First-principles data

Co3Ge4Zr in #6; r2SCAN meta-GGA; D(E) averaged from about 0.2 eV below to about 0.2 eV above E_F 0.560 states/eV per atom
Cu2GeS3 in #44, P = 2.5 GPa; DFT (PBEsol); D(E) averaged from about 0.2 eV below to about 0.2 eV above E_F 0.089 states/eV per atom
C3Cd2Zr5 in #166; TM; D(E) averaged from about 0.2 eV below to about 0.2 eV above E_F 0.489 states/eV per atom
Cu3Zn4 in #139, +1.5% axial strain in the [110] direction; r2SCAN meta-GGA; D(E) averaged from about 0.2 eV below to about 0.2 eV above E_F 0.216 states/eV per atom; E_strain 1.570 meV per atom; longitudinal stress in uniaxial tension (+) or compression (−) 2.591 GPa
Au2Ga2HfMg2 in #166; HSE06 hybrid DFT; D(E) averaged from about 0.2 eV below to about 0.2 eV above E_F 0.315 states/eV per atom
ordered TaGa0.75Al0.25 in #25, +1.5% axial strain in the [001] direction; HISS+SOC; D(E) averaged from about 0.2 eV below to about 0.2 eV above E_F 0.156 states/eV per atom; E_strain 2.744 meV per atom; longitudinal stress in uniaxial tension (+) or compression (−) 3.359 GPa
HfTi3C4 in Pmmm; r2SCAN meta-GGA; D(E) averaged from about 0.2 eV below to about 0.2 eV above E_F 0.252 states/eV per atom
Ti6C in P-31m, on the lattice of Sc6C; MS0; D(E) averaged from about 0.2 eV below to about 0.2 eV above E_F 0.944 states/eV per atom
Al4V2Y in #139; r2SCAN meta-GGA; D(E) averaged from about 0.2 eV below to about 0.2 eV above E_F 0.551 states/eV per atom
Ag4Pd2Ti in #12, P = 5 GPa; DFT (PBEsol); D(E) averaged from about 0.2 eV below to about 0.2 eV above E_F 0.472 states/eV per atom
MnRbTe2 in #119; SCAN+rVV10; D(E) averaged from about 0.2 eV below to about 0.2 eV above E_F 0.379 states/eV per atom; average electron speed at the Fermi level 4.150 10⁵ m/s; spin polarization P close to the Fermi level 100 %; maximum local spin moment 4.158 μ_B
AuCu3Sn6 in #166, -1% axial strain in the [0001] direction; vdW-DF2; D(E) averaged from about 0.2 eV below to about 0.2 eV above E_F 0.425 states/eV per atom